{"compound": "SiGe(100) slab", "space_group": "Pmma", "system": "H-capped slab of thickness 11.9 Å", "method": "PBE", "electron affinity [eV]": 3.51}